Simulation summary

Q: What does r2SCAN give for moly disilicide [P6222, no. 180] (C40 structure, in shear on (0001) along [01-10], other stresses relaxed) (remark: treated as a metal, though r2SCAN gives it a small gap)?
A: The Cauchy shear stress at 1.4% shear strain is 2.19 GPa, the Cauchy shear stress at 3.5% shear strain is 5.46 GPa, the Cauchy shear stress at 7% shear strain is 10.8 GPa, the Cauchy shear stress at 10.5% shear strain is 15.9 GPa, the Cauchy shear stress at 14% shear strain is 20.5 GPa and the Cauchy shear stress at 17.5% shear strain is 24.5 GPa.

Task: estimate the PBEsol result for the band of the Si-O stretch of OH bonded to Si (mixed with the bend of OH bonded to Si; the lower in wavenumber of 2 such; one mode per cell) at the reacting site before the step O-HfCl2(OH)* + H2O → O-HfCl(OH)2* + HCl (earlier: HfCl4 binds at O-H and loses Cl as HCl, then H2O replaces the grafted group's Cl with OH, releasing HCl) on low-cristobalite SiO2(101) (single-silanol coverage: 4.9 nm⁻²) (1.6 nm² cell).
Answer: average length of the bonds undergoing the stretching vibration 1.620 angstrom

Q: What does r2SCAN give for a C dangling-bond center (C occupying an outermost-layer Si site, three back bonds to C) near the interface in model 4 of SiO2 on the (0001) and (000-1) faces of 4H-SiC (0.9 Å into the 4H-SiC from interface 1, the Si face, (0001), of 4H-SiC against SiO2, total charge 0, reaction: C-H + NH3 → C-NH2 + H2) (remark: one path at one site in one model; the bonds that change differ from those named; only H's modes are counted; not checked against measurements)?
A: The zero-point energy contribution to the forward reaction barrier for hydrogen (¹H) is -0.311 eV, the ZPE(TS) − ZPE(initial state), D isotope is -0.220 eV, the zero-point correction to the reverse barrier with hydrogen is -0.019 eV, the ZPE(transition state) − ZPE(final state) for deuterium is -0.013 eV, the ZPE correction to the reaction energy (H) is -0.292 eV and the ΔE_ZPE (reaction, D) is -0.206 eV.

Task: estimate the r2SCAN+rVV10 result for a B atom (bonded to 3 H, and to O of the surface) of intact adsorbed BH3 on monoclinic HfO2(-111) hydroxylated to 2.3 bridged and 2.3 terminal OH groups/nm² (coverage 0.76 per nm²).
Answer: smallest bonded B–H distance 1.20 angstrom, longest B–H bond 1.26 angstrom, distance from adsorbate B to the bonded surface O atom 1.50 angstrom and vertical distance above the highest heavy atom of the adsorbate-free surface 0.3 angstrom